Relaxed structures from a DFT study of Ca on Al's site in Ga7AlAs8 (F-43m)

They can include metastable forms and reference structures, such as a clean host or a free molecule. Learned potentials proposed many of the starting structures, and made any amorphous part.

A periodic cell (Al3As32CaGa28, charge -1), relaxed in r2SCAN with forces of up to 0.14 eV/Å left:
64
Lattice="0 11.3396 0 -11.3396 0 0 0 0 11.3396" pbc="T T T"
Al -0.009 5.668 0.009
Al -5.667 11.327 0.009
As -7.092 1.389 1.377
As -1.415 1.419 1.415
As -9.947 4.243 1.377
As -4.245 4.255 1.417
As -7.083 7.092 1.418
As -1.394 7.098 1.393
As -9.918 9.921 1.414
As -4.236 9.941 1.393
Ga -8.5 0.001 2.832
Ga -2.834 0.004 2.833
Ga -11.334 2.836 2.834
Ga -5.686 2.794 2.784
Ga -8.542 5.648 2.784
Ga -2.807 5.707 2.807
Ga -11.332 8.501 2.833
Ga -5.628 8.529 2.806
As -7.224 4.111 4.079
As -4.147 7.189 4.146
As -9.958 1.377 4.248
As -1.418 4.254 4.245
As -7.083 9.916 4.243
As -1.393 9.943 4.234
As -4.253 1.422 4.253
As -9.913 7.083 4.251
Ga -8.535 2.801 5.622
Ga -2.806 8.529 5.627
Ga -2.784 2.793 5.686
Ca -5.718 5.618 5.718
Ga 0.001 5.67 5.668
Ga -8.542 8.551 5.687
Ga -5.667 11.335 5.668
Al -0.01 11.327 5.665
As -7.078 1.435 7.077
As -1.377 1.389 7.092
As -9.901 4.258 7.077
As -1.42 7.093 7.083
As -4.242 9.916 7.083
As -9.948 9.959 7.091
As -4.079 4.109 7.223
As -7.226 7.256 7.225
Ga -8.494 0.014 8.493
Ga -2.833 0.003 8.5
Ga -11.321 2.842 8.493
Ga -5.624 2.801 8.534
Ga -2.785 5.647 8.54
Ga -8.536 5.712 8.535
Ga -11.333 8.502 8.5
Ga -5.688 8.551 8.541
As -9.919 1.417 9.917
As -1.377 4.244 9.947
As -7.078 4.258 9.9
As -4.252 7.083 9.911
As -1.415 9.92 9.917
As -7.092 9.959 9.947
As -4.25 1.377 9.959
As -9.96 7.086 9.959
Ga -11.337 0 11.336
Ga -8.494 2.842 11.32
Ga -2.834 2.836 11.333
Ga -5.668 5.67 11.337
Ga -8.5 8.502 11.332
Ga -2.834 8.501 11.33

A periodic cell (Al3As32CaGa28, charge +1), relaxed in r2SCAN with forces of up to 0.21 eV/Å left:
64
Lattice="0 11.3396 0 -11.3396 0 0 0 0 11.3396" pbc="T T T"
Ga -2.828 2.838 0.008
Ga -8.502 8.512 0.008
Al -0.004 5.674 0.09
Al -5.666 11.336 0.09
As -1.402 1.416 1.409
As -7.087 1.48 1.405
As -9.86 4.252 1.405
As -4.25 4.27 1.411
As -7.069 7.09 1.411
As -1.474 7.091 1.414
As -9.924 9.937 1.409
As -4.249 9.866 1.413
Ga -8.506 0.05 2.787
Ga -11.29 2.834 2.787
Ga -5.701 2.895 2.84
Ga -8.445 5.638 2.84
Ga -0.034 8.513 2.781
Ga -2.827 11.306 2.781
Ga -2.891 5.717 2.874
Ga -5.622 8.448 2.873
As -9.922 1.418 4.247
As -4.252 1.396 4.181
As -1.357 4.282 4.187
As -9.943 7.088 4.181
As -1.415 9.925 4.232
As -7.057 9.983 4.187
As -7.03 4.31 4.311
As -4.324 7.016 4.357
Ga -2.708 2.744 5.481
Ga -8.595 8.632 5.481
Ga -8.479 2.86 5.597
Ga -2.852 8.488 5.597
Al -0.002 11.337 5.62
Ga -5.656 0.023 5.658
Ga -11.317 5.683 5.658
Ca -5.709 5.632 6.498
As -7.077 1.431 7.066
As -1.37 1.394 7.105
As -9.909 4.263 7.066
As -1.396 7.104 7.054
As -4.236 9.944 7.054
As -9.945 9.969 7.106
As -3.818 3.846 7.3
As -7.496 7.522 7.302
Ga -8.481 0.025 8.495
Ga -2.835 -0.001 8.494
Ga -5.617 2.736 8.533
Ga -11.315 2.859 8.495
Ga -2.706 5.65 8.517
Ga -8.605 5.722 8.533
Ga -0.002 8.505 8.495
Ga -5.69 8.633 8.517
As -7.051 4.288 9.847
As -4.273 7.066 9.834
As -9.915 1.425 9.906
As -1.413 9.928 9.905
As -4.232 1.353 9.997
As -1.347 4.239 9.993
As -9.988 7.108 9.997
As -7.1 9.992 9.993
Ga -11.334 0.006 11.32
Ga -8.484 2.855 11.276
Ga -5.659 5.68 11.32
Ga -2.845 8.495 11.284

A periodic cell (Al3As32CaGa28, atomic moments summing to 0.6 μB), relaxed in r2SCAN with forces of up to 0.19 eV/Å left:
64
Lattice="0 11.3396 0 -11.3396 0 0 0 0 11.3396" pbc="T T T"
Al -0.032 5.693 0.009
Ga -2.813 8.523 0.015
Al -5.642 11.304 0.008
As -7.085 1.378 1.362
As -1.408 1.421 1.413
As -9.956 4.248 1.361
As -4.212 4.285 1.395
As -7.053 7.123 1.394
As -1.413 7.101 1.432
As -9.915 9.927 1.414
As -4.236 9.922 1.433
Ga -5.576 2.766 2.729
Ga -8.569 5.757 2.73
Ga -8.494 0 2.83
Ga -2.816 0 2.837
Ga -11.336 2.842 2.829
Ga -11.336 8.521 2.838
Ga -2.839 5.726 2.874
Ga -5.611 8.495 2.873
As -7.472 3.862 3.778
As -9.995 1.342 4.242
As -1.395 4.265 4.25
As -7.071 9.94 4.249
As -4.21 1.436 4.27
As -4.311 7.024 4.299
As -9.898 7.126 4.27
As -1.446 9.891 4.26
Ga -2.879 8.456 5.644
Ga -5.654 0.013 5.661
Ga -8.584 2.751 5.657
Ga -2.758 2.833 5.711
Ca -6.084 5.252 5.687
Ga -11.324 5.685 5.661
Ga -8.503 8.58 5.712
Al -0.047 11.289 5.68
As -1.361 1.407 7.103
As -7.048 1.454 7.079
As -9.883 4.288 7.077
As -1.391 7.109 7.084
As -4.226 9.945 7.081
As -9.928 9.976 7.104
As -4.071 4.194 7.199
As -7.141 7.267 7.2
Ga -8.482 0.045 8.503
Ga -2.806 0.015 8.505
Ga -5.57 2.835 8.531
Ga -11.291 2.853 8.501
Ga -2.764 5.699 8.542
Ga -8.5 5.765 8.529
Ga -11.32 8.529 8.505
Ga -5.636 8.575 8.542
As -9.896 1.44 9.931
As -7.055 4.281 9.886
As -1.372 4.25 9.931
As -4.223 7.113 9.926
As -1.402 9.933 9.928
As -7.085 9.963 9.932
As -4.23 1.381 9.959
As -9.955 7.103 9.958
Ga -11.322 0.014 11.336
Ga -2.811 2.841 11.328
Ga -8.461 2.872 11.315
Ga -5.653 5.683 11.322
Ga -8.497 8.524 11.328

A periodic cell (Al3As32CaGa28, charge +1), relaxed in r2SCAN with forces of up to 0.16 eV/Å left:
64
Lattice="0 11.3396 0 -11.3396 0 0 0 0 11.3396" pbc="T T T"
Ga -11.32 0.014 0.001
Al -0.03 5.696 0.009
Ga -2.806 8.526 0.025
Al -5.633 11.312 0.01
As -7.103 1.381 1.359
As -1.416 1.418 1.411
As -9.959 4.231 1.354
As -4.208 4.285 1.386
As -7.05 7.123 1.391
As -1.412 7.097 1.434
As -9.918 9.919 1.411
As -4.238 9.924 1.433
Ga -5.557 2.781 2.736
Ga -8.545 5.753 2.734
Ga 0.001 2.842 2.829
Ga -11.335 8.517 2.842
Ga -8.493 11.336 2.83
Ga -2.813 11.336 2.841
Ga -2.84 5.731 2.881
Ga -5.603 8.496 2.879
As -7.476 3.837 3.759
As -10.008 1.328 4.228
As -1.399 4.267 4.249
As -7.068 9.938 4.248
As -4.21 1.432 4.27
As -4.328 7.01 4.31
As -9.893 7.117 4.267
As -1.445 9.886 4.262
Ga -8.584 2.743 5.647
Ga -2.88 8.453 5.641
Ga -5.65 0.016 5.664
Ga -2.761 2.848 5.72
Ca -6.144 5.259 5.693
Ga -11.318 5.686 5.663
Ga -8.493 8.582 5.716
Al -0.052 11.289 5.688
As -1.369 1.414 7.104
As -7.052 1.452 7.072
As -9.88 4.282 7.068
As -1.391 7.111 7.08
As -4.22 9.947 7.08
As -9.93 9.97 7.105
As -4.085 4.215 7.192
As -7.144 7.292 7.236
Ga -8.477 0.044 8.499
Ga -2.801 0.022 8.509
Ga -5.573 2.849 8.521
Ga -11.288 2.856 8.498
Ga -2.761 5.712 8.542
Ga -8.49 5.753 8.532
Ga -11.315 8.531 8.508
Ga -5.605 8.586 8.559
As -9.906 1.428 9.92
As -4.237 1.389 9.947
As -1.376 4.246 9.921
As -7.051 4.279 9.891
As -4.214 7.115 9.935
As -1.405 9.93 9.927
As -7.092 9.963 9.932
As -9.952 7.098 9.95
Ga -2.808 2.842 11.323
Ga -8.465 2.869 11.301
Ga -5.647 5.688 11.324
Ga -8.493 8.521 11.328

A periodic cell (Al3As32CaGa28, atomic moments summing to 0.6 μB), relaxed in r2SCAN with forces of up to 0.20 eV/Å left:
64
Lattice="0 11.3396 0 -11.3396 0 0 0 0 11.3396" pbc="T T T"
Al -0.069 5.662 0.023
Ga -8.497 8.5 0.003
Ga -2.809 8.504 0.025
Ga -11.327 11.336 0
Al -5.644 11.314 0.02
As -7.088 1.376 1.378
As -1.411 1.405 1.416
As -9.973 4.234 1.363
As -4.212 4.266 1.395
As -7.066 7.089 1.408
As -9.916 9.914 1.42
As -4.243 9.907 1.427
As -1.429 7.079 1.459
Ga -5.562 2.747 2.737
Ga -8.539 5.66 2.741
Ga 0 2.827 2.833
Ga -11.323 8.494 2.842
Ga -8.498 11.332 2.836
Ga -2.808 11.307 2.832
Ga -2.862 5.7 2.892
Ga -5.613 8.472 2.863
As -7.323 3.907 3.888
As -9.993 1.34 4.246
As -7.067 9.929 4.245
As -4.206 1.398 4.256
As -1.406 4.248 4.256
As -4.323 7.021 4.311
As -9.88 7.076 4.261
As -1.431 9.874 4.257
Ga -8.557 2.743 5.632
Ga -2.871 8.446 5.635
Ga -5.66 0.004 5.665
Ga -2.81 2.835 5.699
Ga -11.331 5.674 5.666
Ga -8.538 8.597 5.678
Al -0.072 11.309 5.676
Ca -6.254 5.515 5.795
As -7.066 1.426 7.083
As -1.393 1.426 7.099
As -4.186 4.22 7.117
As -9.88 4.268 7.068
As -1.412 7.083 7.088
As -4.213 9.943 7.075
As -9.972 9.973 7.102
As -7.303 7.432 7.403
Ga -8.487 0.009 8.497
Ga -2.808 0.012 8.51
Ga -11.293 2.835 8.498
Ga -5.588 2.824 8.513
Ga -2.805 5.634 8.504
Ga -11.337 8.502 8.508
Ga -8.547 5.709 8.584
Ga -5.568 8.593 8.586
As -9.903 1.412 9.925
As -1.392 4.232 9.912
As -7.067 4.253 9.908
As -4.206 7.079 9.936
As -1.409 9.919 9.929
As -4.242 1.382 9.953
As -9.987 7.088 9.992
As -7.087 9.955 9.958
Ga -8.487 2.841 11.327
Ga -2.811 2.825 11.325
Ga -5.659 5.67 11.329

A periodic cell (Al3As32CaGa28, atomic moments summing to 0.6 μB), relaxed in r2SCAN with forces of up to 0.15 eV/Å left:
64
Lattice="0 11.3396 0 -11.3396 0 0 0 0 11.3396" pbc="T T T"
Ga -2.815 2.837 0.004
Al -11.318 5.683 0.018
Ga -2.815 8.518 0.009
Al -5.657 11.271 0.032
As -7.075 1.373 1.374
As -1.395 1.42 1.418
As -9.92 4.241 1.378
As -4.223 4.267 1.408
As -7.058 7.114 1.399
As -1.39 7.096 1.405
As -9.908 9.925 1.41
As -4.231 9.902 1.447
Ga -8.489 0 2.827
Ga -2.82 0.01 2.831
Ga -11.311 2.837 2.829
Ga -5.68 2.819 2.756
Ga -8.536 5.718 2.757
Ga -2.826 5.729 2.834
Ga -11.335 8.52 2.825
Ga -5.613 8.473 2.874
As -7.251 4.139 4.023
As -9.946 1.367 4.246
As -4.249 1.445 4.241
As -1.379 4.277 4.232
As -9.904 7.112 4.236
As -7.061 9.928 4.241
As -1.41 9.927 4.239
As -4.247 7.051 4.282
Ga -8.529 2.822 5.6
Ga -2.699 2.766 5.628
Ga -2.839 8.499 5.615
Ga -5.643 0.003 5.663
Ga -11.297 5.675 5.66
Ga -8.478 8.519 5.672
Al -11.31 11.274 5.661
Ca -5.6 5.17 5.915
As -7.059 1.449 7.059
As -1.326 1.354 7.095
As -9.879 4.265 7.073
As -1.367 7.124 7.058
As -7.104 7.159 7.119
As -9.876 9.932 7.091
As -4.227 9.926 7.078
As -3.776 3.886 7.506
Ga -8.472 0.03 8.499
Ga -11.288 2.845 8.486
Ga -8.494 5.74 8.502
Ga -11.297 8.522 8.502
Ga -5.682 8.536 8.497
Ga -2.81 11.333 8.501
Ga -5.646 2.757 8.6
Ga -2.707 5.773 8.579
As -9.897 1.423 9.92
As -7.064 4.272 9.908
As -9.926 7.092 9.945
As -4.244 7.117 9.923
As -7.075 9.94 9.919
As -1.392 9.919 9.922
As -4.223 1.338 9.996
As -1.347 4.237 9.955
Ga -11.321 0.006 11.334
Ga -8.47 2.838 11.323
Ga -5.644 5.675 11.336
Ga -8.49 8.519 11.325

A periodic cell (Al3As32CaGa28, charge -1), relaxed in r2SCAN:
64
Lattice="0 11.3396 0 -11.3396 0 0 0 0 11.3396" pbc="T T T"
Ga -0.009 0.007 0.006
Ga -2.852 2.844 0.005
Ga -5.679 5.68 0.009
Al -0.017 5.683 0.012
Ga -8.513 8.505 0.001
Ga -2.85 8.514 0.002
Al -5.684 11.338 0.019
As -7.104 1.401 1.393
As -1.43 1.428 1.426
As -9.967 4.257 1.392
As -4.263 4.263 1.434
As -7.1 7.095 1.433
As -1.399 7.109 1.395
As -9.928 9.928 1.424
As -4.257 9.958 1.402
Ga -8.513 0.009 2.845
Ga -2.852 0.022 2.846
Ga -5.722 2.822 2.812
Ga -0.01 2.844 2.849
Ga -8.558 5.65 2.806
Ga -2.812 5.721 2.806
Ga -5.649 8.547 2.812
Ga -0.006 8.515 2.845
As -7.264 4.116 4.114
As -4.118 7.244 4.114
As -9.976 1.381 4.263
As -4.269 1.444 4.266
As -1.438 4.264 4.259
As -9.929 7.096 4.265
As -7.1 9.925 4.261
As -1.406 9.96 4.25
Ga -8.56 2.801 5.644
Ga -2.816 8.547 5.64
Ga -5.679 0.009 5.675
Ga -2.813 2.821 5.715
Ca -5.68 5.641 5.679
Ga -0.013 5.68 5.676
Ga -8.55 8.546 5.709
Al -0.023 11.337 5.68
As -7.094 1.438 7.091
As -1.396 1.4 7.1
As -9.923 4.264 7.09
As -1.437 7.097 7.094
As -4.262 9.927 7.095
As -9.962 9.962 7.101
As -7.226 7.236 7.22
As -4.114 4.114 7.259
Ga -8.509 0.017 8.505
Ga -2.848 0.011 8.511
Ga -0.002 2.852 8.508
Ga -8.537 5.713 8.53
Ga -0.006 8.504 8.509
Ga -5.714 8.55 8.539
Ga -5.649 2.807 8.555
Ga -2.812 5.652 8.554
As -9.932 1.429 9.928
As -7.095 4.266 9.919
As -4.271 7.099 9.923
As -1.428 9.928 9.926
As -4.267 1.383 9.971
As -1.397 4.258 9.962
As -9.964 7.088 9.96
As -7.105 9.963 9.957
Ga -8.511 2.851 11.338

A periodic cell (Al3As32CaGa28, charge -1), relaxed in r2SCAN with forces of up to 0.11 eV/Å left:
64
Lattice="0 11.3396 0 -11.3396 0 0 0 0 11.3396" pbc="T T T"
Ga -11.328 0.012 0.001
Ga -2.823 2.843 0
Ga -5.659 5.681 0
Al -0.013 5.681 0.027
Ga -8.496 8.517 0.001
Ga -2.825 8.514 0.004
Al -5.659 11.327 0.027
As -7.084 1.394 1.381
As -1.409 1.423 1.422
As -9.947 4.256 1.381
As -4.234 4.266 1.417
As -7.073 7.106 1.418
As -1.405 7.103 1.417
As -9.916 9.931 1.422
As -4.237 9.935 1.417
Ga -8.497 0.013 2.836
Ga -2.826 0.006 2.84
Ga -11.327 2.842 2.836
Ga -5.675 2.803 2.774
Ga -8.537 5.665 2.774
Ga -2.824 5.719 2.838
Ga -11.333 8.513 2.84
Ga -5.62 8.516 2.838
As -7.237 4.103 4.042
As -1.405 4.263 4.248
As -4.198 7.141 4.214
As -7.076 9.934 4.249
As -9.963 1.376 4.256
As -4.239 1.439 4.251
As -9.901 7.101 4.251
As -1.404 9.936 4.253
Ga -8.529 2.81 5.61
Ga -2.824 8.515 5.637
Ga -5.658 0.015 5.667
Ga -2.763 2.801 5.689
Ga -11.325 5.681 5.667
Ga -8.539 8.577 5.689
Al -0.014 11.326 5.678
Ca -5.801 5.541 5.818
As -1.365 1.398 7.102
As -7.067 1.452 7.08
As -9.888 4.273 7.08
As -1.404 7.101 7.087
As -4.239 9.935 7.088
As -9.942 9.975 7.102
As -4.027 4.099 7.258
As -7.243 7.314 7.26
Ga -8.482 0.033 8.501
Ga -2.823 0.012 8.506
Ga -5.602 2.809 8.547
Ga -11.306 2.857 8.501
Ga -8.531 5.737 8.548
Ga -11.328 8.517 8.506
Ga -2.761 5.665 8.557
Ga -5.674 8.578 8.558
As -9.906 1.434 9.925
As -7.069 4.27 9.907
As -4.24 7.1 9.919
As -1.408 9.932 9.927
As -4.24 1.377 9.974
As -1.365 4.254 9.96
As -9.963 7.101 9.975
As -7.086 9.975 9.961
Ga -8.485 2.855 11.331

A periodic cell (Al3As32CaGa28, charge +1), relaxed in r2SCAN with forces of up to 0.26 eV/Å left:
64
Lattice="0 11.3396 0 -11.3396 0 0 0 0 11.3396" pbc="T T T"
Al -0.04 5.661 0.009
Ga -8.485 8.502 0
Ga -2.808 8.499 0.009
Ga -11.321 11.337 0.003
Al -5.616 11.33 0.006
As -7.089 1.385 1.373
As -1.412 1.414 1.413
As -9.953 4.235 1.362
As -4.199 4.275 1.39
As -7.053 7.106 1.411
As -1.405 7.089 1.426
As -9.911 9.916 1.419
As -4.23 9.925 1.405
Ga -5.539 2.762 2.75
Ga -11.33 2.841 2.827
Ga -8.514 5.667 2.751
Ga -11.321 8.497 2.839
Ga -5.586 8.504 2.844
Ga -8.483 11.338 2.834
Ga -2.804 11.32 2.834
Ga -2.829 5.726 2.868
As -7.312 3.9 3.905
As -9.972 1.364 4.23
As -1.417 4.255 4.249
As -7.057 9.924 4.233
As -1.405 9.902 4.247
As -4.204 1.403 4.261
As -9.882 7.075 4.258
As -4.263 7.079 4.263
Ga -2.841 8.471 5.621
Ga -5.657 0.009 5.661
Ga -8.532 2.762 5.66
Ga -2.797 2.843 5.711
Ga -11.325 5.673 5.661
Ca -6.17 5.66 5.691
Ga -8.522 8.592 5.669
Al -0.038 11.329 5.669
As -7.058 1.425 7.09
As -1.385 1.427 7.095
As -4.223 4.229 7.085
As -9.888 4.275 7.074
As -1.42 7.08 7.074
As -4.207 9.95 7.058
As -9.968 9.969 7.099
As -7.315 7.441 7.427
Ga -8.482 0.012 8.491
Ga -2.798 0.014 8.502
Ga -11.287 2.835 8.499
Ga -5.579 2.83 8.499
Ga -2.807 5.621 8.477
Ga -11.338 8.502 8.496
Ga -8.531 5.692 8.59
Ga -5.545 8.597 8.577
As -9.91 1.407 9.92
As -4.236 1.394 9.938
As -7.055 4.247 9.904
As -1.386 4.239 9.899
As -4.208 7.067 9.924
As -1.408 9.922 9.922
As -7.091 9.96 9.949
As -9.979 7.1 9.977
Ga -8.475 2.843 11.313
Ga -2.799 2.835 11.316
Ga -5.655 5.671 11.332

A periodic cell (Al3As32CaGa28, charge +1), relaxed in r2SCAN with forces of up to 0.15 eV/Å left:
64
Lattice="0 11.3396 0 -11.3396 0 0 0 0 11.3396" pbc="T T T"
Ga -11.32 0.015 0.002
Al -0.027 5.701 0.011
Ga -2.808 8.526 0.024
Al -5.634 11.309 0.011
As -7.105 1.378 1.353
As -1.418 1.419 1.41
As -9.956 4.229 1.352
As -4.213 4.285 1.392
As -7.052 7.122 1.391
As -1.415 7.097 1.434
As -9.918 9.918 1.411
As -4.238 9.921 1.435
Ga -5.572 2.781 2.734
Ga -8.553 5.761 2.735
Ga 0.001 2.844 2.828
Ga 0.001 8.519 2.842
Ga -8.493 11.337 2.828
Ga -2.817 11.338 2.841
Ga -2.842 5.731 2.882
Ga -5.606 8.493 2.881
As -7.475 3.858 3.766
As -10.007 1.33 4.225
As -1.4 4.266 4.248
As -7.07 9.937 4.247
As -4.216 1.436 4.268
As -4.332 7.004 4.313
As -9.898 7.121 4.267
As -1.449 9.888 4.26
Ga -8.585 2.75 5.642
Ga -2.884 8.452 5.64
Ga -5.652 0.018 5.663
Ga -2.757 2.841 5.716
Ca -6.11 5.227 5.712
Ga -11.318 5.685 5.662
Ga -8.494 8.581 5.716
Al -0.05 11.287 5.685
As -1.365 1.409 7.104
As -7.053 1.456 7.069
As -9.88 4.283 7.067
As -1.391 7.112 7.079
As -4.224 9.946 7.078
As -9.927 9.972 7.105
As -4.056 4.201 7.216
As -7.136 7.28 7.217
Ga -8.476 0.047 8.499
Ga -2.801 0.02 8.506
Ga -5.572 2.844 8.526
Ga -11.289 2.859 8.497
Ga -8.491 5.762 8.525
Ga -11.315 8.534 8.506
Ga -2.753 5.723 8.555
Ga -5.614 8.584 8.554
As -9.908 1.429 9.919
As -1.372 4.245 9.929
As -7.052 4.283 9.883
As -4.22 7.117 9.936
As -1.404 9.931 9.927
As -7.092 9.963 9.93
As -4.234 1.383 9.95
As -9.952 7.1 9.95
Ga -2.813 2.845 11.327
Ga -8.462 2.871 11.294
Ga -5.65 5.685 11.325
Ga -8.492 8.523 11.327

A periodic cell (Al7As64CaGa56, charge +1), relaxed in r2SCAN:
128
Lattice="-11.3396 0 11.3396 0 11.3396 11.3396 -11.3396 11.3396 0" pbc="T T T"
Ga -5.667 5.665 0.013
Ga -8.497 8.494 0.025
Ga -11.338 11.331 0.005
As -1.412 1.425 1.419
As -4.251 4.244 1.427
As -7.082 7.078 1.436
As -9.918 9.928 1.431
Ga -5.668 2.824 2.847
Ga -8.499 5.652 2.848
Ga -2.832 5.661 2.845
Ga -11.323 8.493 2.85
Ga -5.661 8.501 2.847
Ga -14.164 11.338 2.835
Ga -8.496 11.336 2.849
As -12.692 9.98 4.248
As -4.249 1.404 4.265
As -7.078 4.245 4.268
As -1.416 4.243 4.263
As -9.911 7.079 4.264
As -4.249 7.08 4.262
As -7.081 9.918 4.263
As -9.913 12.763 4.253
Ga -8.499 2.824 5.678
Ga -11.335 5.663 5.677
Al -5.667 5.668 5.68
Ga -14.081 8.532 5.663
Ga -8.499 8.502 5.683
Ga -2.835 8.5 5.676
Ga -5.669 11.344 5.677
Al -11.306 11.37 5.687
Ga -14.172 14.163 5.684
Ga -11.339 17 5.681
As -7.081 1.406 7.096
As -9.919 4.244 7.094
As -4.254 4.247 7.092
As -12.749 7.07 7.105
As -7.084 7.081 7.095
As -1.422 7.077 7.094
As -15.595 9.881 7.087
As -9.918 9.924 7.091
As -4.255 9.921 7.091
As -12.764 12.739 7.099
As -7.085 12.765 7.093
As -9.937 15.557 7.084
Ga -11.35 2.836 8.514
Ga -8.502 5.661 8.511
Ga -11.329 8.496 8.508
Ga -5.67 8.502 8.51
Ga -0.012 8.495 8.508
Ga -19.848 11.336 8.519
Ga -14.172 11.31 8.513
Ga -8.495 11.331 8.506
Ga -2.844 11.344 8.504
Ga -11.348 14.149 8.516
Ga -17.001 14.163 8.515
Ga -14.172 16.992 8.514
Ga -17.022 8.535 8.603
Ga -8.586 16.911 8.597
As -9.927 1.424 9.93
As -7.083 4.245 9.928
As -12.743 4.263 9.943
As -15.58 7.07 9.933
As -9.912 7.086 9.926
As -4.253 7.079 9.922
As -12.751 9.905 9.932
As -7.082 9.921 9.929
As -1.423 9.931 9.922
As -15.583 12.741 9.922
As -9.918 12.743 9.931
As -4.252 12.777 9.911
As -12.756 15.577 9.931
As -18.437 9.98 9.996
As -7.074 15.562 9.952
As -9.961 18.438 9.972
Ga -14.17 2.835 11.335
Al -11.341 5.682 11.342
Ga -8.495 8.496 11.346
Ga -2.838 8.495 11.331
Ga -11.335 11.325 11.349
Al -5.677 11.377 11.307
Ga -14.169 14.149 11.34
Ga -17.005 17.001 11.345
Ga -14.176 8.497 11.355
Al -16.996 11.37 11.379
Ga -8.503 14.149 11.361
Ga -19.846 14.172 11.351
Al -11.337 16.966 11.351
As -9.942 4.259 12.739
As -4.237 9.987 12.695
As -15.601 15.559 12.747
As -12.714 18.44 12.724
As -12.759 7.085 12.77
As -7.089 7.068 12.764
As -15.592 9.924 12.768
As -9.919 9.907 12.767
As -12.752 12.743 12.768
As -7.084 12.742 12.778
As -18.432 12.763 12.771
As -9.917 15.578 12.771
Ga -5.642 8.538 14.088
Ga -14.088 16.909 14.099
Ga -11.339 8.493 14.19
Ga -14.178 11.332 14.191
Ga -8.496 11.309 14.187
Ga -11.325 14.148 14.187
Ga -22.669 14.174 14.176
Ga -17.046 14.171 14.205
Ga -19.839 16.936 14.183
As -15.24 18.666 15.254
As -9.919 7.067 15.595
As -12.756 9.92 15.603
As -7.069 9.882 15.611
As -9.905 12.739 15.6
As -15.592 12.766 15.601
As -18.427 15.585 15.597
As -12.736 15.561 15.612
Ga -8.59 8.538 17.036
Al -11.375 11.374 17.006
Ga -19.819 14.172 16.978
Ca -17.03 17.558 16.975
Ga -17.004 22.657 17.022
Ga -14.21 14.189 17.055
As -9.986 9.983 18.446
As -12.772 12.772 18.436
As -15.609 15.617 18.416
As -18.762 18.659 18.775
Ga -16.973 14.192 19.813
Ga -14.183 16.942 19.839

A periodic cell (Al7As64CaGa56, atomic moments summing to 0.6 μB), relaxed in r2SCAN with forces of up to 0.17 eV/Å left:
128
Lattice="-11.3396 0 11.3396 0 11.3396 11.3396 -11.3396 11.3396 0" pbc="T T T"
Ga -8.5 8.498 0.004
As -1.421 1.42 1.402
As -4.254 4.241 1.413
As -7.087 7.076 1.419
As -9.923 9.921 1.407
Ga -2.835 5.655 2.836
Ga -5.665 8.495 2.836
Ga -8.502 11.327 2.828
As -4.245 1.405 4.249
As -9.921 7.081 4.246
As -7.087 9.911 4.25
As -12.713 9.959 4.238
As -9.943 12.725 4.233
As -7.082 4.245 4.255
As -1.413 4.238 4.252
As -4.251 7.073 4.253
Ga -14.109 8.524 5.629
Ga -8.512 14.124 5.612
Al -5.67 5.664 5.673
Ga -8.506 8.497 5.671
Ga -2.835 8.493 5.672
Ga -17.002 11.329 5.673
Al -11.328 11.342 5.675
Ga -5.671 11.335 5.665
Ga -14.169 14.162 5.675
Ga -11.336 16.997 5.678
As -7.081 1.411 7.086
As -9.925 4.248 7.079
As -4.252 4.245 7.085
As -12.759 7.076 7.086
As -7.087 7.078 7.089
As -1.418 7.072 7.09
As -15.575 9.902 7.072
As -9.923 9.916 7.085
As -4.256 9.911 7.083
As -12.754 12.74 7.091
As -7.09 12.749 7.082
As -9.919 15.555 7.07
Ga -8.505 5.659 8.505
Ga -11.335 8.488 8.5
Ga -5.668 8.494 8.508
Ga -0.008 8.504 8.497
Ga -14.164 11.32 8.509
Ga -8.495 11.322 8.502
Ga -16.999 14.165 8.51
Ga -11.335 14.152 8.508
Ga -14.169 16.99 8.514
Ga -16.978 8.565 8.59
Ga -8.578 16.939 8.583
As -9.925 1.426 9.909
As -7.082 4.244 9.923
As -12.748 4.258 9.927
As -15.577 7.065 9.925
As -9.916 7.079 9.923
As -4.247 7.076 9.924
As -12.75 9.901 9.928
As -7.083 9.91 9.929
As -1.422 9.929 9.909
As -15.579 12.743 9.921
As -9.917 12.735 9.927
As -4.255 12.748 9.917
As -12.747 15.572 9.926
As -7.074 15.56 9.929
As -18.429 9.975 9.977
As -9.966 18.432 9.96
Ga -8.507 2.833 11.34
Al -11.35 5.674 11.326
Ga -8.491 8.481 11.348
Ga -2.832 8.508 11.33
Ga -11.334 11.317 11.348
Al -5.678 11.356 11.317
Ga -14.166 14.156 11.342
Ga -8.504 14.153 11.349
Ga -17 16.998 11.348
Al -11.347 16.985 11.347
Ga -5.674 17.003 11.338
Ga -14.172 8.49 11.351
Al -16.99 11.358 11.361
As -9.955 4.25 12.72
As -4.248 9.965 12.704
As -18.435 12.739 12.742
As -12.728 18.434 12.72
As -12.754 7.075 12.765
As -7.079 7.065 12.77
As -15.591 9.914 12.759
As -9.915 9.899 12.764
As -12.751 12.736 12.763
As -7.087 12.74 12.765
As -15.588 15.567 12.754
As -9.923 15.58 12.754
Ga -5.613 8.517 14.118
Ga -14.12 16.985 14.117
Ga -11.337 2.828 14.16
Ga -11.334 8.486 14.186
Ga -14.176 11.323 14.186
Ga -8.498 11.318 14.181
Ga -2.827 11.333 14.159
Ga -17.037 14.143 14.156
Ga -11.334 14.161 14.175
Ga -5.669 14.164 14.175
Ga -19.853 16.933 14.152
Ga -8.506 16.995 14.174
Ga -11.334 19.84 14.167
As -15.396 18.545 15.413
As -18.474 15.505 15.531
As -9.912 7.056 15.59
As -12.753 9.909 15.598
As -7.062 9.896 15.589
As -9.916 12.745 15.588
As -15.594 12.752 15.587
As -12.753 15.577 15.586
Ga -8.588 8.571 17
Al -11.38 11.377 16.995
Ga -14.199 14.188 17.022
Ga -8.505 14.167 17.007
Ga -11.346 17.007 17
Ca -17.202 17.361 17.075
As -9.989 9.986 18.426
As -12.776 12.767 18.417
As -15.582 15.567 18.437
As -18.794 18.758 18.811
Ga -14.181 11.344 19.83
Ga -8.506 11.34 19.843
Ga -16.972 14.161 19.821
Ga -11.355 14.177 19.834
Ga -14.18 16.953 19.824
Ga -11.338 11.342 22.666
Ga -14.177 14.173 22.658
